LAK on r2SCAN geometries gives a Zn atom (bonded to 4 O; 3.09 Å from the defect) at interstitial H (charge -1; as H on metal; nearest metals In at 1.8 Å, Ga at 3.0 Å, Ga at 3.0 Å, In at 3.0 Å and Zn at 3.1 Å) in low-density amorphous structure of InGaZnO₄ at 4.75 grams per cubic centimetre (remark: such values missed their lab check; a learned potential made the glass; usually not the lowest form at this charge) a quadrupole coupling C_Q of ⁶⁷Zn of 41.3 MHz.